Computed values

formula  system  theory  Ru-C distance in the transition state (breaking bond) [Å]  magnitude of the transition state's imaginary frequency (rigid slab) [cm-1]  zero-point correction to the forward barrier [eV]
reaction Ru(EtCp)(dmpd)* → Ru(EtCp)* + dmpd* on Ru(10-15)  dmpd: 2,4-dimethylpentadienyl  rev-vdW-DF2  2.94  56  0.00